Calculated properties

When Nb3Au (Pm-3n) is calculated with BLYP, the spin moment of Nb is 0.00 μB.